Calculated properties

a-(Hf0.52Zr0.31Si0.17)O2 by r2SCAN+rVV10 (remark: a learned potential made the glass; this method failed its lab check; its conductivities tend to be low) → Allen-Feldman thermal conductivity at 300 K 0.798 W/(m K), thermal diffusivity at 300 K 0.332 mm²/s
amorphous Nb61La17Ti12Si10 oxide by r2SCAN+rVV10 (remark: a learned potential made the glass; this method failed its lab check; its conductivities tend to be low) → Allen-Feldman thermal conductivity at 300 K 0.757 W/(m K), thermal diffusivity at 300 K 0.346 mm²/s
a-SiC1.041 (density 2.469 g/cm³) by r2SCAN+rVV10 (remark: a learned potential made the glass; the glass is under strong stress; this method failed its lab check; its conductivities tend to be low) → Allen-Feldman thermal conductivity at 300 K 1.20 W/(m K), thermal diffusivity at 300 K 0.626 mm²/s
a-SiO2 by r2SCAN+rVV10 (remark: a learned potential made the glass; this method failed its lab check; its conductivities tend to be low) → Allen-Feldman thermal conductivity at 300 K 0.999 W/(m K), thermal diffusivity at 300 K 0.611 mm²/s